DFT results

* Ga4SiGeSe2 (space group I-4): PET-MAD-S 1.6+D3(BJ) (machine-learned potential) ΘD (elastic) 300.2 K
* ordered MgSn0.5Ge0.5N2 (space group I-4): HSE06 ΘD (elastic) 568.9 K